Computed values

[PBEsol ΔSCF on HSE06 geometries] amorphous SiO₂ with an orthorhombic Hf₀.₅Zr₀.₅O₂(100) overlayer, O atom (bonded to 2 Zr at 2.08 to 2.41 Å and 2 Hf at 2.16 to 2.30 Å; 2.3 Å from the defect's centre; 5.2 Å into the orthorhombic Hf0.5Zr0.5O2 from the interface) at an O vacancy (charge +2; 4.5 Å into the orthorhombic Hf0.5Zr0.5O2 from the interface) in a stack (remark: atoms' shifts narrowly missed their lab check; one small model of the interface; the alloy is an ordered stand-in; includes a wider rearrangement of the stack): O 1s core-level shift relative to the same atom in the defect-free structure = 0.38 eV, initial-state contribution to the O 1s core-level shift relative to the same atom without the defect = 0.48 eV, core-hole screening contribution to the O 1s shift with respect to the same atom in the absence of the defect = -0.10 eV
[LAK ΔSCF on r2SCAN geometries] amorphous oxide of In and Ga in the atomic ratio 3:1, O atom (neighbours In at 2.05 Å (which has 5 O), In at 2.09 Å (5 O), In at 2.19 Å (5 O); 2.44 Å from the defect) at interstitial H (charge -1; as H on metal; nearest metals In at 1.8 Å, In at 1.9 Å, In at 2.9 Å, In at 3.2 Å and In at 3.3 Å) (remark: not checked against measurements; a learned potential made the glass; usually not the lowest form at this charge; without the cell's charged background, about 0.2 eV higher per unit of positive charge): EB(O 1s) − ⟨EB(O 1s, defect-free film)⟩ = -0.79 eV
[r2SCAN ΔSCF] amorphous In-Ga oxide (In:Ga = 1:5), O atom (neighbours Ga at 1.86 Å (which has 4 O), Ga at 1.91 Å (5 O), In at 2.14 Å (6 O); 3.73 Å from the defect) at an O vacancy (charge +2; the missing O was bonded to 1 In and 2 Ga; nearest metals Ga at 2.5 Å, In at 2.7 Å, In at 3.4 Å, Ga at 3.6 Å and Ga at 3.7 Å) (remark: not checked against measurements; a learned potential made the glass; includes a lasting rearrangement of the glass; without the cell's charged background, about 0.2 eV higher per unit of positive charge): EB(O 1s) − ⟨EB(O 1s, defect-free film)⟩ = -0.43 eV
[HSE06 ΔSCF on r2SCAN geometries] amorphous oxide of Ga and Zn in the atomic ratio 1:5, O atom (neighbours Ga at 1.78 Å (which has 4 O), Ga at 1.79 Å (4 O); 3.28 Å from the defect) at an O vacancy holding one H (charge -1; as H on metal; the missing O was bonded to 2 Ga and 1 Zn; nearest metals Ga at 1.6 Å, Zn at 2.0 Å, Ga at 2.9 Å, Zn at 3.0 Å and Zn at 3.3 Å) (remark: not checked against measurements; a learned potential made the glass; metals trap two of the electrons, and in HSE06 such forms are almost never as stable as charge +1; without the cell's charged background, about 0.2 eV higher per unit of positive charge): EB(O 1s) − ⟨EB(O 1s, defect-free film)⟩ = -0.25 eV
[r2SCAN ΔSCF] amorphous In-Ga-Zn oxide (In:Ga:Zn = 5:1:3), O atom (neighbours Ga at 1.90 Å (which has 4 O), Zn at 1.91 Å (4 O), In at 2.13 Å (6 O), Ga at 2.25 Å (5 O)), defect-free, quenched sample 6 (remark: not checked against measurements; a learned potential made the glass): EB(O 1s) − ⟨EB(O 1s, defect-free film)⟩ = 0.02 eV
[LAK ΔSCF on r2SCAN geometries] amorphous oxide of In and Ga in the atomic ratio 1:2, O atom (of a hydroxyl; neighbours Ga at 1.86 Å (which has 5 O), In at 2.28 Å (5 O); H at 0.973 Å; 0.97 Å from the defect) at interstitial H (charge +1; as a hydroxyl; nearest metals Ga at 2.5 Å, In at 2.9 Å, In at 2.9 Å, Ga at 3.0 Å and Ga at 3.2 Å) (remark: a learned potential made the glass; the structure isn't a minimum in HSE06; without the cell's charged background, about 0.2 eV higher per unit of positive charge): EB(O 1s) − ⟨EB(O 1s, defect-free film)⟩ = 1.56 eV
[HSE06 ΔSCF] SiO₂/Si(001), O atom (bonded to 2 Si at 1.63 to 1.65 Å with an angle of 135°; 3.3 Å from the defect's centre; 0.2 Å into the amorphous SiO2 from the interface) at a Si dangling bond (backed by three Si, a centre of the Pb family) (charge 0; spin moment 1 μB; 1.0 Å into the Si from the interface) in a stack (remark: atoms' shifts narrowly missed their lab check; one small model of the interface; the mean of any spin-split line): core-level shift (CLS) of O 1s from its mean binding energy inside the pristine (defect-free) amorphous SiO₂ = -1.02 eV
[LAK ΔSCF on r2SCAN geometries] a-In–Ga–Zn–O with cation ratio In:Ga:Zn = 2:3:1, O atom (neighbours Ga at 1.83 Å (which has 4 O), Ga at 1.88 Å (4 O), In at 2.12 Å (5 O)), defect-free, quenched sample 7 (remark: not checked against measurements; a learned potential made the glass): EB(O 1s) − ⟨EB(O 1s, defect-free film)⟩ = 0.33 eV